When a surface O atom (bonded to Si, and to In of the adsorbate; 0.4 Å below the adsorbate-free surface's top heavy atom) beside the adsorbed product of the step O-InCl2* + Sb(SiMe3)3 → O-InCl(Sb(SiMe3)2)* + SiMe3Cl (earlier: InCl3 monomer binds at O-H and loses Cl as HCl) on α-cristobalite SiO2(101) surface with 4.9 single silanol groups per nm² (surface coverage 0.61 nm⁻²) is calculated with r2SCAN ΔSCF on r2SCAN+rVV10 geometries (remark: its lab check passed, but had no case like this; the product may have lower forms), the O 1s XPS shift due to initial-state effects, measured from the substrate's own peak is -1.05 eV.